DFT results

formula, space group, case, theory, remark, result
PbFBr, -, sheet, HSE03, -, calculated energy band gap 3.83 eV
Pt5Ag, P4/mmm, "biaxial ε∥ = +1.6%, (100) plane", HLE17, -, D(E) averaged from about 0.2 eV below to about 0.2 eV above EF 1.419 states/eV per atom
SnMoSeTe3, P-6m2, -, rev-vdW-DF2, -, calculated energy band gap 0.00 eV
LiBaSr3B3N6, R-3m, -, PET-MAD-S 1.6 (machine-learned potential), -, volume 15.2 Å³/atom
Fe3Cu, Pm-3m, -, GGA-PBEsol, doubtful, bulk elastic modulus 170 GPa
VTi5C6, C2/m, -, r²SCAN, -, Ti-site bond length averaged over the 6 nearest neighbours 2.156 Å
Cu2GeS3, Imm2, "biaxial ε∥ = +3%, (100) plane", r²SCAN, -, volume 18.9 Å³/atom
Ca2Ga6SiGe, Amm2, -, DFT-LDA, -, volume 19.3 Å³/atom
C28H22O2S4, P21/c, 2 GPa, rVV10, -, electron effective mass m* 1.92 m_0
Nb7Mo, P4/mmm, -, SevenNet-0 (machine-learned potential), -, volume 18.0 Å³/atom
Hf6Bi2As, P-62m, -, GGA-PBEsol, -, formation energy from the elements -0.39 eV per atom
C3NH5Br, -, sheet, HSEsol, -, electron affinity (EA) 2.17 eV
CrFe5Si2, I4/mmm, -, GGA-PBEsol, doubtful, volume 10.4 Å³/atom
LaOsAl4, Pmma, -, PET-OMat-S (machine-learned potential), -, lowest zone-centre optic mode frequency (negative when imaginary) 63.97 cm-1
MnPt3O8, R-3m, -, vdW-DF-C09, -, max. atomic spin moment ms 2.765 Bohr magnetons
Cu2HgSnSSe3, Cm, -0.5% uniaxial deformation along [001], PET-OMat-S+D3(BJ) (machine-learned potential), -, volume 23.5 Å³/atom